DFT results

Q: What does r²SCAN+rVV10 give for a C atom (in C5H9O2; bonded to 3 H and C; one of 2 alike) of reacted acetylacetone (enol) (turned into C5H9O2 (with H from the slab, on Si)) on α-cristobalite SiO$_2$(101) with 4.9 Si-H groups per nm² (coverage 0.61 × 10¹⁴ cm⁻²) (remark: other products may be lower)?
A: The C–H bond length is 1.09 angstrom, the carbon–carbon bond length is 1.52 angstrom and the vertical position with respect to the top non-H surface atom prior to adsorption is 2.7 angstrom.